{"compound": "MgRu2Al3", "space_group": "#123", "method": "r2SCAN meta-GGA", "remark": "without LO-TO splitting", "top zone-centre optical mode [cm^-1]": 424}
{"compound": "SiTe", "space_group": "#36", "system": "-3% equibiaxial strain in (010)", "method": "HSE06+D3(BJ)", "remark": "without LO-TO splitting", "top zone-centre optical mode [cm^-1]": 565}
{"compound": "SrPbHf2O6", "space_group": "#44", "method": "HSE06+BSE", "BSE refractive index at 589 nm": 2.397}
{"compound": "CdSnZn2Te4", "space_group": "#82", "method": "DFT (PBEsol)", "hole effective mass m_h* harmonically averaged over directions [m0]": 0.465}
{"compound": "CsYBiH", "space_group": "#156", "method": "PET-MAD-S 1.6 (machine-learned potential)", "remark": "without LO-TO splitting", "top zone-centre optical mode [cm^-1]": 1275}
{"compound": "Ca6Se3O2", "space_group": "#12", "system": "-1% equibiaxial strain in (001)", "method": "r²SCANh", "atomic volume [Å^3/atom]": 22.3}
{"compound": "ordered ZnS0.75Se0.25", "space_group": "#115", "method": "DFT (PBEsol)", "remark": "without LO-TO splitting", "top zone-centre optical mode [cm^-1]": 326}
{"compound": "ordered Al0.25In0.75S2", "space_group": "#8", "method": "DFT-LDA", "remark": "doubtful: it includes the strain energy of another functional's geometry", "formation enthalpy [eV atom⁻¹]": -0.65}
{"compound": "MnSiO3", "space_group": "#148", "system": "ε_biax = +1.6% in the (0001) plane, all other strains zero", "method": "r2SCAN meta-GGA", "lowest zone-centre optic mode frequency (negative when imaginary) [cm^-1]": 164.0}
{"compound": "HfGeO4", "space_group": "#65", "system": "at a pressure of 20 GPa", "method": "WC", "theoretical smallest valence-to-conduction band gap at the same k-point [eV]": 1.943}
{"compound": "spinel CdAl2O4", "system": "[110]–[001] shear strain: +4.5%", "method": "GW (G0W0@HSE06)", "theoretical smallest valence-to-conduction band gap at the same k-point [eV]": 5.106}
{"compound": "SrBeSi2As4", "space_group": "#82", "method": "r2SCAN meta-GGA", "formation enthalpy [eV atom⁻¹]": -0.24}
{"compound": "GaSbAs2", "space_group": "R-3m", "method": "PET-MAD-S 1.6 (machine-learned potential)", "lowest zone-centre optic mode frequency (negative when imaginary) [cm^-1]": -76.47}
{"compound": "Y3GaSe2", "space_group": "Immm", "method": "HSE03", "lowest zone-centre optic mode frequency (negative when imaginary) [cm^-1]": 90.29}
{"compound": "SrSn5Te6", "space_group": "C2/m", "method": "optB86b-vdW", "remark": "doubtful: it includes the strain energy of another functional's geometry", "formation enthalpy [eV atom⁻¹]": -0.54}
{"compound": "ordered CaSe0.5Te0.5", "space_group": "#166", "method": "DFT (PBEsol)", "one-third of the trace of the high-frequency dielectric tensor": 6.449, "n_∞ (orientational average)": 2.539}
{"compound": "LaRhAsF", "space_group": "P4/nmm", "method": "r2SCAN meta-GGA", "atomic volume [Å^3/atom]": 17.8}
{"compound": "LaSn3P4", "space_group": "#221", "method": "r2SCAN meta-GGA", "formation enthalpy [eV atom⁻¹]": -0.33}
{"compound": "ordered Si1.5Ge0.5C", "space_group": "#119", "system": "+3% equibiaxial strain in (100)", "method": "GFN1-xTB (tight binding)", "density of states within about 0.2 eV of the Fermi energy [states/eV per atom]": 0.155}
{"compound": "AgSeO3", "space_group": "#11", "method": "HSEsol", "electron effective mass m* [m0]": 1.12}
{"compound": "In2AlN3", "space_group": "#156", "system": "-2% equibiaxial strain in (0001)", "method": "GLLB-SC", "theoretical energy band gap [eV]": 1.06}
{"compound": "rhombohedral Bi", "space_group": "#166", "system": "+3% strain applied along the [1-100] axis", "method": "HSE12s", "theoretical energy band gap [eV]": 0.00, "expt.": "unstrained Bi (R-3m): smallest direct gap 0.01 eV (0 K, L-point gap of a semimetal, indirect band overlap)"}
{"compound": "CoNiIn2", "space_group": "#123", "method": "PET-OMat-S (machine-learned potential)", "bulk elastic modulus [GPa]": 115}
{"compound": "1T-PdSe2", "space_group": "#164", "system": "-2% strain applied along the [0001] axis", "method": "MACE-MPA-0 (machine-learned potential)", "energy relative to the unstrained structure [meV per atom]": 1.005, "uniaxial stress (tension positive) [GPa]": -0.821}
{"compound": "BaHfP2O8", "space_group": "C2/m", "system": "-1.5% uniaxial strain along [001]", "method": "GLLB-SC", "theoretical energy band gap [eV]": 8.43}
{"compound": "LiAg2SbS4", "space_group": "#82", "method": "HSE06 hybrid DFT", "atomic volume [Å^3/atom]": 23.6}
{"compound": "HgMn3STe3", "space_group": "C2", "method": "r2SCAN meta-GGA", "electron effective mass m* [m0]": 0.22}
{"compound": "HgZn2Te3", "space_group": "#20", "method": "Stillinger-Weber (force field)", "remark": "without LO-TO splitting", "top zone-centre optical mode [cm^-1]": 269}
{"compound": "ordered In0.25Ga0.75N", "space_group": "#115", "method": "DFT (PBEsol)", "atomic volume [Å^3/atom]": 12.3}
{"compound": "La3Au3SbP2H3", "space_group": "R3", "system": "on the lattice of La3Au3SbAs2H3", "method": "HSE06 hybrid DFT", "remark": "without LO-TO splitting", "top zone-centre optical mode [cm^-1]": 1252}
{"compound": "CaHe2TiF6", "space_group": "#225", "method": "LDA (VWN)", "theoretical energy band gap [eV]": 4.81}
{"compound": "ordered CuIn0.5Ga0.5Se2", "space_group": "#82", "method": "evGW0@r²SCAN", "theoretical energy band gap [eV]": 1.97}